First-principles data

| compound | symmetry | system | functional | remark | result |
|---|---|---|---|---|---|
| tetragonal La2ScInO | P4/mmm, No. 123 | - | optB88-vdW | - | DOS near EF (about ±0.2 eV) 0.947 states/eV per atom |
| monoclinic VAu5 | P2/m, No. 10 | - | HSEsol | - | computed energy gap 0.0 eV |
| wolframite-type ScTaO4 | P2/c, No. 13 | - | MS-PBEl | - | formation energy per atom -3.1 eV per atom |
| monoclinic ordered Hf0.5Zr0.5O2 | Pc, No. 7 | +1% (001) biaxial strain | DFT-PBEsol | - | softest optical mode frequency at q = 0 (negative if unstable) 120.9 cm⁻¹; mean high-frequency relative permittivity 5.331; static refractive index n(0) averaged over directions 2.309 |
| trigonal Ta2Ru | P-3m1, No. 164 | - | DFT (LDA) | - | DOS near EF (about ±0.2 eV) 0.410 states/eV per atom |
| cubic RbRaF6 | Pm-3, No. 200 | - | DFT-r2SCAN | - | a-axis lattice constant 5.194 Å; density ρ 5.042 g/cm³; average nearest-neighbor distance ⟨dNN⟩ 2.261 Å; shortest center-to-vertex distance in the Ra coordination polyhedron 2.791 Å; first-shell Ra bond distance (max.) 2.791 Å |
| monoclinic InScGe2O7 | C2, No. 5 | - | SevenNet-0+D3(BJ) (machine-learned potential) | without LO-TO splitting | maximum zone-center phonon frequency (no LO-TO splitting) 936 cm⁻¹ |
| orthorhombic NiAl3 | Pmmm, No. 47 | - | rev-vdW-DF2 | - | DOS near EF (about ±0.2 eV) 0.419 states/eV per atom |
| trigonal LaHfNbO6 | P-31c, No. 163 | +0.5% (0001) biaxial strain | DFT-PBEsol | - | softest optical mode frequency at q = 0 (negative if unstable) 65.56 cm⁻¹; mean high-frequency relative permittivity 4.732; static refractive index n(0) averaged over directions 2.175; signed birefringence (nε − nω) -0.209 |
| trigonal HfSSe | P3m1, No. 156 | at p = 8 GPa | GW (G0W0@r2SCAN) | - | computed energy gap 0.7 eV |
| tetragonal KGaSnS4 | I-4, No. 82 | +0.75% (001) biaxial strain | PET-MAD-S 1.6 (machine-learned potential) | - | average volume per atom 29 Å³ per atom |
| Hg4As5P3 | P1 | - | AM05 | - | average volume per atom 26 Å³ per atom |
| rhombohedral SrCaNI | R3m, No. 160 | - | DFT-PBEsol | - | static refractive index n(0) averaged over directions 2.408; signed birefringence (nε − nω) -0.005 |
| tetragonal PdNi3Si2 | P4mm, No. 99 | - | DFT-r2SCAN | - | resistivity ρ at 300 K 13 micro-ohm cm |
| Ag2CuRu | P4mm | - | DFT-r2SCAN | - | average volume per atom 15 Å³ per atom |
| tetragonal MgLi2SiSe4 | I-42m, No. 121 | - | DFT-r2SCAN | without LO-TO splitting | maximum zone-center phonon frequency (no LO-TO splitting) 446 cm⁻¹ |
| tetragonal ordered MnIn0.5Al0.5 | P4/mmm, No. 123 | - | DFT-HSE06 | doubtful | elastic tensor component C44 22.63 GPa; isotropic Poisson ratio (VRH) 0.295; aggregate compressional wave velocity VP 4.204 km s⁻¹; transverse sound velocity vt of the polycrystalline aggregate 2.267 km s⁻¹; Debye temperature ΘD from the average sound velocity 287.3 K |
| tetragonal Mg2SnSiAs4 | I-4, No. 82 | - | DFT-HSE06 | - | softest optical mode frequency at q = 0 (negative if unstable) 75.18 cm⁻¹ |
| monoclinic KCu3O2 | P2, No. 3 | - | DFT-r2SCAN | - | formation energy per atom -0.7 eV per atom |
| trigonal Hg2Zn4S3Se3 | P3m1, No. 156 | - | DFT-PBEsol | - | average volume per atom 23 Å³ per atom |
| orthorhombic Mo3Cr | Immm, No. 71 | -1% (001) biaxial strain | DFT-PBEsol | - | DOS near EF (about ±0.2 eV) 0.675 states/eV per atom; Fermi-surface average of vF 5.988 10⁵ m/s; strain energy 3.955 meV per atom; average in-plane stress (tensile positive) -4.657 GPa |
| tetragonal BeAg2SiSe4 | I-4, No. 82 | - | DFT-PBEsol | - | bulk elastic modulus 66 GPa |
| orthorhombic InTlAl3Sb5 | Imm2, No. 44 | - | DFT-r2SCAN | - | density ρ 5.240 g/cm³; average nearest-neighbor distance ⟨dNN⟩ 2.719 Å; a-axis lattice constant 4.487 Å; lattice parameter b 4.487 Å; lattice constant c 31.77 Å; ⟨d⟩ from the Tl site to its 4 NNs 2.857 Å |
| rhombohedral AlN | R3m, No. 160 | +0.8% strain applied along the [0001] axis | DFT-PBEsol | - | strain energy 0.769 meV per atom; applied uniaxial stress (σ > 0 for tension) 3.063 GPa |